r2SCAN meta-GGA gives the (10-10) surface of wurtzite InP (P63mc) (10.8 Å film) a surface energy of 0.63 J m-2. As measured, InP (F-43m) has a surface energy of 0.86 J/m² ((110) face, fracture surface energy). DFT (PBE) predicts that a (1 0 0) slab of ordered Zr0.5Ti0.5Ge0.5Si1.5 (C2, #5) (d_slab = 6.5 Å) (remark: doubtful: it includes the strain energy of another functional's geometry) has a surface energy of 1.64 J m-2.